Crystal & Space group & System & Method & Remark & Result \\
\hline
half-Heusler GePtTi & F4̄3m & biaxial ε_∥ = -0.8%, (001) plane & PET-OMat-S (machine-learned potential) & - & ΔE vs. the undeformed cell 1.218 meV/atom; half-trace of the in-plane stress tensor (compression negative) -1.346 GPa \\
hexagonal delafossite CuO₂Y & - & +3.6% shear deformation between [112̄0] and [11̄00] & TM & - & ΔE vs. the undeformed cell 3.571 meV/atom; shear component of the stress tensor 2.073 GPa \\
KInS & P21/m & +3% biaxial strain in the (001) plane & r²SCAN+SOC & - & ΔE vs. the undeformed cell 3.959 meV/atom; half-trace of the in-plane stress tensor (compression negative) 0.676 GPa \\
Ge₁₂Si₃Sn & P3m1 & biaxial ε_∥ = -1.5%, (0001) plane & PBEsol & - & ΔE vs. the undeformed cell 5.152 meV/atom; half-trace of the in-plane stress tensor (compression negative) -2.394 GPa \\
Hg₆S₂Se₅Zn & R3m & +3.38% shear deformation between [0001] and [11̄00] & Stillinger-Weber (force field) & - & ΔE vs. the undeformed cell 1.713 meV/atom; shear component of the stress tensor 0.613 GPa \\
CsCl-type InPd & - & +2.25% [111] uniaxial strain & MACE-MPA-0 (machine-learned potential) & - & ΔE vs. the undeformed cell 2.748 meV/atom; uniaxial stress σ (positive in tension) 2.060 GPa \\
GeSiSn₂ & Pmm2 & -1.5% [010] uniaxial strain & SevenNet-0 (machine-learned potential) & doubtful: it relaxed to a cell whose proportions differ from the given one's by over 8% & ΔE vs. the undeformed cell 0.810 meV/atom; uniaxial stress σ (positive in tension) -0.567 GPa \\
C₂SiTi & R3m & biaxial ε_∥ = +1%, (0001) plane & LDA & - & ΔE vs. the undeformed cell 2.984 meV/atom; half-trace of the in-plane stress tensor (compression negative) 4.168 GPa \\
Ca2Au2AsP & P3m1 & +5.4% shear strain between [0001] and [11-20] & r2SCAN & doubtful & ΔE vs. the undeformed cell 5.270 meV/atom; shear component of the stress tensor 1.449 GPa \\
AlPt₄Ti & Cmmm & biaxial ε_∥ = +2%, (001) plane & EAM (force field) & doubtful: it relaxed to a cell whose proportions differ from the given one's by over 8% & ΔE vs. the undeformed cell 5.309 meV/atom; half-trace of the in-plane stress tensor (compression negative) 2.554 GPa \\
CuSSe₂SnY & Cc & biaxial ε_∥ = +2.4%, (100) plane & r2SCAN & - & ΔE vs. the undeformed cell 7.473 meV/atom; half-trace of the in-plane stress tensor (compression negative) 1.990 GPa \\
Al₄AsP₃ & R3m & biaxial ε_∥ = -1%, (0001) plane & GFN1-xTB (tight binding) & - & ΔE vs. the undeformed cell 2.054 meV/atom; half-trace of the in-plane stress tensor (compression negative) -1.562 GPa \\